The etch step (*N)2(*NH)Si(OH) + HCl(g) → (*N)2(*NH)SiCl + H2O(g) (HCl replacing OH) on β-Si3N4(0001) with 6.0 NH2 and 6.0 NH per nm² (1.50 nm² cell) was studied in HSE06-D3(BJ)//r2SCAN+rVV10 with a CCSD(T) cluster correction (remark: r2SCAN+rVV10 missed its lab check on barriers; a higher saddle may lie on the way; a proton is already shared or passed in the adsorbed state), where its Ea (from the adsorbed state) equals 2.48 eV. The reaction O-V(NMe2)3* + H2O + H2O → O-V(NMe2)2(OH)* + HNMe2 + H2O (co-reactant's ligand exchange; following O-H* + V(NMe2)4 → O-V(NMe2)3* + HNMe2; the grafted V is bonded to one O of the surface) on α-cristobalite SiO2(101) with 4.9 single silanols per nm² (1.63 nm² cell) was studied in HSE06-D3(BJ)//r2SCAN+rVV10 (remark: r2SCAN+rVV10 missed its lab check on barriers; the reference surface isn't in its lowest form; the reference surface relaxed to a lower form), where its Ea from the adsorbed state equals 0.48 eV, its ΔE‡ measured from the infinitely separated reactants equals -0.06 eV, its reverse reaction barrier relative to the adsorbed product state equals 0.91 eV and its maximum uphill energy along the full pathway through desorption, from any state to any later one equals 0.94 eV. Within RPBE//r2SCAN+rVV10, the etch step (*Ge)2(*GeH)Ge• + PF5(g) → (*Ge)2(*GeH)GeF + PF4(g) (the dangling bond taking F from PF5) on Ge(100)-(2×1), with one H on each dimer atom (1.28 nm² cell) (remark: r2SCAN+rVV10 missed its lab check on barriers; a state is metallic, and so sensitive to the k-mesh; other bonds change too; semilocal DFT tends to lower or remove radicals' barriers) is found to have an Ea (from the adsorbed state) of 0.69 eV, a transition-state energy minus the sum of the isolated reactant energies of 0.64 eV, an activation energy of the reverse reaction starting from the adsorbed products of 0.18 eV and a largest forward energy span between any two states of the reaction profile, including desorption of 0.69 eV. The reaction O-H* + Ta(NtBu)(NEt2)3 → O-Ta(NtBu)(NEt2)2* + HNEt2 (first ligand exchange) on hydroxyl-covered α-Al2O3(0001) surface bearing 15.3 bridging OH groups nm⁻² (1.37 nm² cell) was studied in RPBE//r2SCAN+rVV10 (remark: r2SCAN+rVV10 missed its lab check on barriers), where its Ea,fwd, largest local-minimum-to-saddle rise equals 2.52 eV, its ΔE‡ measured from the infinitely separated reactants equals 3.16 eV and its Ea,rev (largest minimum-to-saddle rise) equals 0.24 eV. The etch step (*Si)3Si(OH) + HBr(g) → (*Si)3SiBr + H2O(g) (HBr replacing OH) on Si(111), with one OH on each top Si atom (1.15 nm² cell) was studied in HSE06-D3(BJ)//r2SCAN+rVV10 with a ωB97M-V cluster correction (remark: r2SCAN+rVV10 missed its lab check on barriers; a higher saddle may lie on the way; the saddle covers only a later part of the step), where its Ea (from the adsorbed state) equals 0.54 eV.